Calculated properties

| Compound | Symmetry | System | Theory | Formation energy E_f [eV] |
|---|---|---|---|---|
| Co4AgSe8 | No. 119 | Se_{i}⁰ defect, 26-atom cell, μ_i = μ_i(pure element) | MACE-MPA-0 (machine-learned potential) | 0.33 |
| Y2SSe2 | No. 63 | He_{i}⁰ defect, 30-atom cell, μ_i = μ_i(pure element) | PBEsol | 0.95 |